Calculated properties

| Compound | Symmetry | Method | Remark | Net moment [μB per atom] |
|---|---|---|---|---|
| Zr6MnBi2 | P-62m | r²SCAN | - | 0.00 |
| Er₆NiI₁₀ | #2 | r2SCAN+rVV10 | 4f moments left out | 0.00 |
| V₆WSe₁₀S₄ | #146 | r2SCAN+rVV10 | the magnetic order is undecided | 0.28 |
| Sr₃In₂O₆ | #167 | r²SCAN | - | 0.00 |